Simulation summary

Pd₅Si (space group C2/m, #12), interstitial Zn by r2SCAN => insertion voltage V_ins (one Zn atom added) -0.01 V, volume change on inserting one Zn atom 32.8 Å^3, difference in total cell magnetic moment (with minus without one interstitial Zn atom) 0.00 Bohr magnetons
Cu₇Ge (space group Fm3̄m, #225), interstitial Zn by r2SCAN (remark: with one Cu atom pushed out of its site, sensitive to the k-mesh) => insertion voltage V_ins (one Zn atom added) -1.41 V
WCo7 (space group P-6m2), interstitial Zn by r2SCAN (remark: with one Co atom pushed out of its site) => insertion voltage V_ins (one Zn atom added) -1.47 V, volume change on inserting one Zn atom 26.4 Å^3
Ge₂Pt₃ (space group Pnma, #62), interstitial Zn by r2SCAN (remark: with one Pt atom pushed out of its site) => insertion voltage V_ins (one Zn atom added) -0.31 V, volume change on inserting one Zn atom 15.0 Å^3